LDA+SOC gives Ce on the Ta site (site 2 of 2) in 6R-TaS$_{2}$ [R3m] (sublattice concentration 1/8) (remark: doubtful: it includes the strain energy of another functional's geometry) a substitution energy of 0.76 eV.

DFT (r2SCAN) gives Ba substituting for Sr in Sr2Mg4SnGe3 [C222] (1 in 6) a unit-cell parameter a of 6.532 Å, a b lattice parameter of 6.558 Å, a unit-cell parameter c of 11.50 Å, a mean distance between the dopant and its 16 nearest neighbours of 3.620 Å and a per-atom volume change ΔV/V$_{0}$ of 0.899 %.

DFT (LDA) predicts that a (100)-oriented surface of GaPd$_{2}$BaSb [P4/nmm] (film thickness 9.3 Å) has a mean density of states in a window of roughly ±0.2 eV centred on E$_{F}$ of 0.599 states/eV per atom.

HISS+SOC predicts that the (100) surface of HfNbN2 [Pbcm] (12.2 Å film) has a WF of 4.12 eV.

hybrid DFT (HSE06) predicts that a (100)-oriented surface of MnTl$_{2}$SiSe$_{4}$ [I$\bar{4}$2m] (film thickness 11.9 Å) (remark: not the ground state) has a magnetic moment per atom of 0.62 μB/atom.

DD-r2SCANH gives h-WO$_{3}$ [P6$_{3}$/mcm] a computed width of the largest electronic gap close to E$_{F}$ of 2.943 eV and a computed energy gap between occupied and unoccupied states of 2.943 eV. In the lab, WO3 (P21/c) shows a band gap of 2.7 eV (indirect).

r2SCAN+D3(BJ) predicts that Bi on the Sn site (next to 4 S and 2 Se) in ordered HfSnS$_{3.5}$Se$_{0.5}$ [Pm] (sublattice concentration 1/4) (remark: doubtful) has a total spin magnetic moment of the cell of 0.109 μ_B and a maximum site-projected spin moment of 0.017 μ_B.

MACE-MPA-0 (machine-learned potential) gives Bi$_{4}$CeLaLi$_{6}$ [C2/m] a polycrystalline shear modulus in the Voigt-Reuss-Hill approximation of 27.45 GPa, a polycrystalline Young's modulus (Hill) of 66.74 GPa, a highest Γ-point phonon frequency of the simulation cell of 364.3 cm-1, an excess enthalpy over a mechanical mixture of P$\bar{3}$m1 Li$_{3}$CeBi$_{2}$ and P$\bar{3}$m1 Li$_{3}$LaBi$_{2}$ of 1.148 meV per atom, a ν$_{H}$ of 0.216 and a polycrystalline P-wave velocity of 3.383 km s⁻¹.

SevenNet-l3i5 (machine-learned potential) gives MgCd3Cu6Ga2 [P3m1] a shear sound speed (polycrystalline) of 1.716 km s⁻¹ and a Debye temperature from elastic wave velocities of 233.1 K.

DFT (LDA) gives a 2D sheet of BiScSb$_{2}$Se$_{6}$ [Cm] (1L) (remark: doubtful) a valence band maximum below the vacuum level of 5.53 eV.

DFT (r2SCAN) gives Co2Pt2Cu5 [Imm2] a magnetic moment per atom of 0.49 μB/atom.

r2SCAN+rVV10+SOC gives Pd7SnP2 [Fmmm] a mean density of states in a window of roughly ±0.4 eV centred on E$_{F}$ of 0.417 states/eV per atom.

DFT (r2SCAN) predicts that a (111)-oriented surface of Co$_{3}$Cr [Pm$\bar{3}$m] (film thickness 6.0 Å) (remark: doubtful: the cells may be in different spin or electronic states, so their differences needn't come from the stated change) has a magnetic moment per atom of 1.18 μB/atom.

rMS-RPBEl gives a 2D sheet of CoTeS [P3m1] (2L) (remark: doubtful) a WF of 4.39 eV.

hybrid DFT (HSE06) predicts that neutral antisite N on the C sublattice (site 1 of 2) in AlNb$_{3}$C$_{2}$N$_{2}$ [P3m1] (32-atom supercell) has a mean density of states in a window of roughly ±0.4 eV centred on E$_{F}$ of 0.287 states/eV per atom.

DFT-PBEsol predicts that Ba2Zn4Si3GeO14 [Pm] has a mean atomic volume of 14.3 Å^3/atom.